DFT results

With HSE06 (partly with r²SCAN force constants) + T-matrix and Boltzmann transport, we obtain for the point defect Au_Ga in β-Ga2O3 (q = +2 defects on Ga(oct) sites at 1E20/cm³, excl. free-carrier scattering, directional avg.) (remark: the same calculation in r2SCAN missed its lab check on dopants that give free carriers) a phonon thermal conductivity at 300 K with the defect's mass mismatch but unchanged force constants of 13.6 W/(m K).
With HSE06 (partly with r²SCAN force constants) + T-matrix and Boltzmann transport, we obtain for Si on B's site in zinc-blende BP [F-43m] (charge +1, no free-carrier scattering, 1e20 defects/cm³) (remark: the same calculation in r2SCAN missed its lab check on dopants that give free carriers) a phonon thermal conductivity at 300 K with the defect's mass mismatch but unchanged force constants of 390 W/(m K) and a lattice thermal conductivity at 300 K with defect scattering from force-constant changes only of 387 W/(m K).
Calculations on the point defect Au_C in 4H-CSi [P6_3mc, #186] (4H phase, defect on the C h site, charge state +3, without free-carrier scattering, orientationally averaged) with PBEsol (partly with r²SCAN force constants) + T-matrix and Boltzmann transport (remark: the same calculation in r2SCAN missed its lab check on dopants that give free carriers; the defect's scattering is probably a little low; from a small supercell, whose images affect the defect strongly) yield a 300 K lattice thermal conductivity at a defect density of 1E17 cm-3 of 418 W/(m K), a lattice component of the thermal conductivity at 300 K with 1 × 10¹⁸ defects per cm³ of 392 W/(m K), a phonon thermal conductivity at 300 K and a defect density of 1 × 10¹⁹ cm⁻³ of 306 W/(m K) and a κ_L at 300 K with 1 × 10²⁰ defects/cm³ of 123 W/(m K).
With PBEsol (partly with r²SCAN force constants) + T-matrix and Boltzmann transport, we obtain for interstitial Zn in beta-Si3N4 [P63/m] (charge +2, no free-carrier scattering, averaged over directions) (remark: the same calculation in r2SCAN missed its lab check on dopants that give free carriers; the defect's scattering is probably a little low; this method makes the pure crystal's conductivity far too high; rough, as an atom is too loosely held to be harmonic) a 300 K lattice thermal conductivity at a defect density of 1E17 cm-3 of 163 W/(m K), a lattice component of the thermal conductivity at 300 K with 1 × 10¹⁸ defects per cm³ of 161 W/(m K), a phonon thermal conductivity at 300 K and a defect density of 1 × 10¹⁹ cm⁻³ of 150 W/(m K), a κ_L at 300 K with 1 × 10²⁰ defects/cm³ of 105 W/(m K) and a κ_L at 300 K with 1 × 10²¹ defects/cm³ of 41.3 W/(m K).
Calculations on the point defect Ru_Al in wurtzite AlN [P6_3mc, #186] (charge state +1, free-carrier scattering neglected, directionally averaged) with r²SCAN + T-matrix and Boltzmann transport (remark: this method missed its lab check on dopants that give free carriers; the defect's scattering is probably a little low) yield a 300 K lattice thermal conductivity at a defect density of 1E17 cm-3 of 342 W/(m K), a lattice component of the thermal conductivity at 300 K with 1 × 10¹⁸ defects per cm³ of 328 W/(m K), a phonon thermal conductivity at 300 K and a defect density of 1 × 10¹⁹ cm⁻³ of 262 W/(m K), a κ_L at 300 K with 1 × 10²⁰ defects/cm³ of 131 W/(m K) and a κ_L at 300 K with 1 × 10²¹ defects/cm³ of 39.3 W/(m K).
Calculations on the point defect Ti_Ga in zinc-blende GaP [F-43m, #216] (net charge +1 per defect, number density 1 x 10^20/cm^3, scattering by free charge carriers excluded) with r²SCAN + T-matrix and Boltzmann transport (remark: this method missed its lab check on dopants that give free carriers; the defect's scattering is probably a little low) yield a lattice thermal conductivity at 300 K with defect scattering from force-constant changes only of 50.2 W/(m K).
With r²SCAN + T-matrix and Boltzmann transport, we obtain for the point defect Sn_P in ZB InP (net charge -1 per defect, number density 1 x 10^20/cm^3, scattering by free charge carriers excluded) (remark: this method missed its lab check on dopants that give free carriers) a phonon thermal conductivity at 300 K with the defect's mass mismatch but unchanged force constants of 34.0 W/(m K).
Calculations on the point defect Sn_Al in α-Al2O3 [R-3c, #167] (charge state +1, free-carrier scattering neglected, directionally averaged) with PBEsol (partly with r²SCAN force constants) + T-matrix and Boltzmann transport (remark: the same calculation in r2SCAN missed its lab check on dopants that give free carriers; the defect's scattering is probably a little low) yield a 300 K lattice thermal conductivity at a defect density of 1E17 cm-3 of 36.4 W/(m K), a lattice component of the thermal conductivity at 300 K with 1 × 10¹⁸ defects per cm³ of 36.3 W/(m K), a phonon thermal conductivity at 300 K and a defect density of 1 × 10¹⁹ cm⁻³ of 34.8 W/(m K), a κ_L at 300 K with 1 × 10²⁰ defects/cm³ of 27.3 W/(m K) and a κ_L at 300 K with 1 × 10²¹ defects/cm³ of 13.9 W/(m K).
Calculations on the point defect Fe_Zn in GaInO4Zn [R3m, #160] (ordered cell, q = +2, 4 unpaired spins, no phonon-electron scattering, n_def = 1e20 cm⁻³, isotropic average) with PBEsol (partly with r²SCAN force constants) + T-matrix and Boltzmann transport (remark: the same calculation in r2SCAN missed its lab check on dopants that give free carriers; leaves out scattering by the defect's spin or reorientation; the real, disordered material conducts heat much less well) yield a phonon thermal conductivity at 300 K with the defect's mass mismatch but unchanged force constants of 23.1 W/(m K).
Calculations on the point defect Co_C in C [Fd-3m, #227] (net charge +1 per defect, number density 1 x 10^20/cm^3, scattering by free charge carriers excluded) with HSE06 (partly with r²SCAN force constants) + T-matrix and Boltzmann transport (remark: the same calculation in r2SCAN missed its lab check on dopants that give free carriers; from a small supercell, whose images affect the defect strongly) yield a lattice contribution to thermal conductivity at 300 K including boundary scattering with L_b = 20 nm of 65.3 W/(m K), a lattice contribution to thermal conductivity at 300 K including boundary scattering with L_b = 100 nm of 182 W/(m K) and a lattice contribution to thermal conductivity at 300 K including boundary scattering with L_b = 1000 nm of 364 W/(m K).
Calculations on the point defect As_B in c-BN (net charge +2 per defect, number density 1 x 10^20/cm^3, scattering by free charge carriers excluded) with PBEsol (partly with r²SCAN force constants) + T-matrix and Boltzmann transport (remark: the same calculation in r2SCAN missed its lab check on dopants that give free carriers; from a small supercell, whose images affect the defect strongly) yield a phonon thermal conductivity at 300 K with the defect's mass mismatch but unchanged force constants of 362 W/(m K).
Calculations on the point defect B_As in zinc-blende AsGa (net charge -2 per defect, number density 1 x 10^20/cm^3, scattering by free charge carriers excluded) with HSE06 (partly with r²SCAN force constants) + T-matrix and Boltzmann transport (remark: the same calculation in r2SCAN missed its lab check on dopants that give free carriers) yield a phonon thermal conductivity at 300 K with the defect's mass mismatch but unchanged force constants of 38.8 W/(m K).
With PBEsol (partly with r²SCAN force constants) + T-matrix and Boltzmann transport, we obtain for the point defect Li_i in wurtzite GaN [P6_3mc, #186] (charge state +1, free-carrier scattering neglected, defect concentration 1 × 10²⁰ cm⁻³, directionally averaged) (remark: the same calculation in r2SCAN missed its lab check on dopants that give free carriers; the defect's scattering is probably a little low) a κ_L (300 K, massless defect, IFC perturbation only) of 154 W/(m K).
Calculations on the point defect P_Mg in MgO [Fm-3m, #225] (net charge +3 per defect, number density 1 x 10^20/cm^3, scattering by free charge carriers excluded) with PBEsol (partly with r²SCAN force constants) + T-matrix and Boltzmann transport (remark: the same calculation in r2SCAN missed its lab check on dopants that give free carriers; the defect's scattering is probably a little low) yield a lattice contribution to thermal conductivity at 300 K including boundary scattering with L_b = 20 nm of 16.1 W/(m K), a lattice contribution to thermal conductivity at 300 K including boundary scattering with L_b = 100 nm of 25.0 W/(m K) and a lattice contribution to thermal conductivity at 300 K including boundary scattering with L_b = 1000 nm of 33.7 W/(m K).
Calculations on interstitial F in cubic BAs [F-43m] (charge -1, no free-carrier scattering, 1e20 defects/cm³) with r²SCAN + T-matrix and Boltzmann transport (remark: this method missed its lab check on dopants that give free carriers) yield a lattice contribution to thermal conductivity at 300 K including boundary scattering with L_b = 20 nm of 21.8 W/(m K), a lattice contribution to thermal conductivity at 300 K including boundary scattering with L_b = 100 nm of 72.4 W/(m K) and a lattice contribution to thermal conductivity at 300 K including boundary scattering with L_b = 1000 nm of 182 W/(m K).